DFT results

formula  case  theory  remark  infrared intensity per cell for polarization perpendicular to the surface [km/mol]
(101)-oriented alpha-cristobalite SiO$_2$ with 4.9 Q3 Si-OH surface sites per nm²  band of the Si-O stretch of OH bonded to Si (the lower in wavenumber of 2 such; one mode per cell) at the reacting site after the step Mg-O-H* + Hf(NMe2)4 → Mg-O-Hf(NMe2)3* + HNMe2 (earlier: MgCp2 binds at O-H and loses Cp as CpH, then H2O replaces the grafted group's Cp with OH, releasing CpH), simulation cell of 1.6 nm²  r²SCAN+rVV10  not checked against measurements; the product may have lower forms  65